Calculated properties

Formula & Space group & Method & Result \\
\hline
AgCuZnGeTe$_{4}$ & I$\bar{4}$ & r2SCAN+rVV10 & bulk modulus 53 GPa \\
Zr$_{6}$ZnTe$_{2}$ & P$\bar{6}$2m & r2SCAN & resistivity at 300 K of a square wire 8 nm wide in r2SCAN 83.4 μΩ cm \\
La$_{2}$CF & R$\bar{3}$m & r2SCAN & shear modulus 43 GPa; Young's modulus 110 GPa \\
Nb$_{2}$RuB$_{2}$ & P4/mnc & phonons alone in r2SCAN, at 300 K & mean free path of electrons at 300 K in r2SCAN, with any correction for spin-orbit coupling 2.8 nm; phonon-limited resistivity at 300 K 65.68 μΩ cm \\